RPBE ΔSCF on r2SCAN+rVV10 geometries gives a surface Ru atom (bonded to 9 Ru, and to O of the adsorbate; 0.1 Å above the adsorbate-free surface's top heavy atom; one of 3 alike) beside the adsorbed product of the step OMe* → O* + CH3* (earlier: OMe is adsorbed alone) on adsorbate-free Ru (0001) facet (coverage 0.99 per nm²) (remark: the product may have lower forms) a core-level Ru 3d5/2 binding energy (from the Fermi level, calibrated to one measured line) of 279.96 eV and a core-level Ru 3d5/2 binding-energy shift (relative to the substrate's own line) of -0.03 eV. HSE06 on r2SCAN+rVV10 geometries predicts that polar orthorhombic (Pca21) HfO2 with Y on 6.25% of the cation sites, Ti on 3.12% of the cation sites and compensating vacancies on 1.56% of the O sites (stress-free, one quasi-random Hf29Y2TiO63 cell, uniform polarization reversal with the polar and spacer layers swapping roles) (remark: not checked against measurements; may be too low, as this method's own top may lie elsewhere; another path to the same state is lower) has a switching barrier of 45.5 meV per formula unit. r2SCAN on HSE06 geometries predicts that Co on In's site in bixbyite In2O3 in Ia-3 (charge +1, spin 1/2, on the In site with 6 O at a mean 2.18 Å, about S6 symmetry, nucleus: Co with 6 O at 1.94 Å, part of the defect and with the most spin) has a net spin on the atom (in its Voronoi cell) of 1.043 electrons. r2SCAN + T-matrix and Boltzmann transport gives Ga-site As in gallium nitride (neutral, 1e20 defects/cm³) (remark: this method missed its lab check) a mean phonon-defect scattering rate from the force-constant change alone (1 THz) of 0.13 ns⁻¹, a mean phonon-defect scattering rate from the force-constant change alone (1.5 THz) of 0.80 ns⁻¹, a mean phonon-defect scattering rate from the force-constant change alone (2 THz) of 3.5 ns⁻¹, a mean phonon-defect scattering rate from the force-constant change alone (3 THz) of 58 ns⁻¹, a mean phonon-defect scattering rate from the force-constant change alone (4 THz) of 70 ns⁻¹ and a mean phonon-defect scattering rate from the force-constant change alone (6 THz) of 53 ns⁻¹.